Computed values

## wurtzite beryllia (P63mc, No. 186), -1.5% biaxial strain in the (0001) plane, other dimensions held
Tersoff (force field) results
strain energy: 6.037 meV per atom
avg. in-plane stress (+ = tension): -8.965 GPa

## beta-cristobalite silicon dioxide (I-42d, No. 122), -1.5% biaxial strain in the (110) plane
r2SCAN meta-GGA results
strain energy: 2.463 meV per atom
avg. in-plane stress (+ = tension): -1.371 GPa